Calculated properties

LaRhI (space group P-3m1), temperature: 30 by r2SCAN+rVV10 => share of the heat-carrying phonons' scattering that is by four-phonon collisions at 30 K by the Boltzmann equation in r2SCAN 0.5 %, free path beyond which half of the heat is carried at 30 K by the Boltzmann equation in r2SCAN 644.2 nm